formula	symmetry	functional	result
LiTlS	Pnma, orthorhombic	HSE06+D3	calculated bandgap 1.80 eV
LaPdSi3	I4mm	r2SCAN+rVV10	net magnetization 0.00 μ_B/atom